Computed values

[r²SCAN+U] FeO8PuY2 (Cmmm): electron effective mass m* = 36.00 m_e
[r²SCAN+rVV10] RbPb2PuBr8 (P2/m): electron effective mass m* = 12.00 m_e